DFT results

| Formula | System | Theory | Remark | Thermochemical threshold energy at 0 K [eV] |
|---|---|---|---|---|
| gas-phase dissociative ionization e⁻ + MeNHNH2 → N2H3 + CH3⁺ + 2 e⁻ | parent molecule: methylhydrazine | PBE0-D3(BJ)//ωB97X-D3(BJ) | - | 12.63 |
| the gas-phase dissociative ionization e⁻ + MoO(Me-amd)2 → MoO(Me-amd) + Me-amd⁺ (rearranged) + 2 e⁻ | Me-amd: N,N'-dimethylacetamidinato | PBE0-D3(BJ)//ωB97X-D3(BJ) | not checked against measurements | 12.69 |
| gas-phase ion-pair formation e⁻ + In(OMe)2 → In(OMe)⁺ + OCH3⁻ + e⁻ | - | PBE0-D3(BJ)//ωB97X-D3(BJ) | not checked against measurements | 7.83 |
| gas-phase dissociative ionization e⁻ + MgCl(OiPr) → Mg(OiPr) + Cl⁺ + 2 e⁻ | - | ωB97M-V//ωB97X-D3(BJ) | not checked against measurements | 17.85 |
| gas-phase dissociative ionization e⁻ + NEtMe2 → (CH3)2NCHCH3 + H⁺ + 2 e⁻ | parent molecule: ethyldimethylamine | B2GP-PLYP-D3(BJ)//ωB97X-D3(BJ) | this method's mean absolute error is over its lab check's limit | 17.36 |
| gas-phase dissociative electron attachment e⁻ + SiH(NsBu2) → SiH + NsBu2⁻ | - | PBE0-D3(BJ)//ωB97X-D3(BJ) | not checked against measurements | 3.14 |
| gas-phase ion-pair formation e⁻ + CF2=CFCH=CH2 → CF2CFCHCH⁺ (rearranged) + H⁻ + e⁻ | parent molecule: 1,1,2-trifluoro-1,3-butadiene | CCSD(T)//ωB97X-D3(BJ) | not checked against measurements | 11.39 |
| the gas-phase dissociative electron attachment e⁻ + EtCOMe → CH3CHC(O)CH3⁻ + H | parent molecule: 2-butanone | ωB97M-V//ωB97X-D3(BJ) | not checked against measurements | 2.35 |
| the gas-phase dissociative electron attachment e⁻ + NH2OH → H2NO + H⁻ | parent molecule: hydroxylamine | CCSD(T)//ωB97X-D3(BJ) | not checked against measurements | 2.55 |
| dissociative electron ionisation of an isolated LaF2 molecule giving neutral LaF, F⁺ and 2 outgoing electrons | - | B2GP-PLYP-D3(BJ)//ωB97X-D3(BJ) | not checked against measurements | 23.96 |
| gas-phase dissociative electron attachment e⁻ + ZnCl(OPh) → ZnCl⁻ + OPh | - | B2GP-PLYP-D3(BJ)//ωB97X-D3(BJ) | not checked against measurements; spin-contaminated | 0.99 |
| electron-attachment-induced cleavage of vapor-phase SnF2 into neutral SnF and the atomic fluorine anion | - | B2GP-PLYP-D3(BJ)//ωB97X-D3(BJ) | not checked against measurements | 1.85 |